First-principles data

Sn₂CuV [No. 123] by optB88-vdW (remark: not the ground state; doubtful) -> formation energy per atom 0.31 eV/atom